Q: What does PBEsol give for K3Ta2NbO9 (P4/mmm) (+1% biaxial strain in the (110) plane)?
A: The volume is 12.8 Å³ per atom.

Experimentally, CdSe (P63mc) has a formation enthalpy of -146.2 kJ/mol (α, 298.15 K, vapour pressure).
Q: What does revPBE+D3(BJ) give for wurtzite CdSe (P6$_{3}$mc, no. 186)?
A: The formation energy is -0.54 eV per atom.

Task: estimate the LDA result for BaO (P4/nmm) (on the lattice of PbO).
Answer: hole mass (harmonic mean over directions) 1.471 m_e

Task: estimate the PBEsol result for Ca2FeVO6 (P4/mmm).
Answer: lattice constant a 3.754 Å, lattice constant c 7.399 Å, density 4.507 g/cm³ and mean distance to the nearest neighbour 1.999 Å

Q: What does PET-OMat-S (machine-learned potential) give for TaSi$_{5}$C$_{6}$ (P3m1, no. 156) (remark: without LO-TO splitting)?
A: The highest zone-center phonon frequency is 869 cm⁻¹.

Q: What does LDA give for GaB$_{3}$N$_{3}$As (Cm, no. 8) (pressurized to 3 GPa)?
A: The mean electron effective mass is 0.66 electron masses.

Task: estimate the TPSS result for IrNb (Pmma, no. 51).
Answer: density of states within about 0.2 eV of the Fermi level 0.988 states/eV per atom and mean Fermi velocity 4.131 10⁵ m/s

Task: estimate the optB88-vdW result for SnAuCdLi (F$\bar{4}$3m, no. 216) (fixed LiInAuSn cell) (remark: doubtful).
Answer: mean Fermi velocity 9.677 10⁵ m/s